DFT results

Within DSH, CaBeAsH (space group P3m1) is found to have a computed min. direct gap of 3.274 eV.

Within B1WC, FrRb$_{2}$Ag$_{3}$Bi$_{2}$ (space group R$\bar{3}$m) is found to have a computed min. direct gap of 1.902 eV.

Within PBEsol, ScInGa$_{2}$N$_{4}$ (space group P3m1) is found to have a computed min. direct gap of 1.110 eV.

Within r²SCAN+D3(BJ), C2INO (space group P-1) is found to have a computed min. direct gap of 2.299 eV.